Simulation summary

compound	space group	method	remark	formation energy from the elements [eV/atom]
WMoSe<sub>4</sub>	No. 12	DFT-r2SCAN	doubtful: it includes the strain energy of another functional's geometry	-0.7
Mo<sub>3</sub>CrN<sub>4</sub>	No. 187	PET-OMat-S (machine-learned potential)	-	-0.5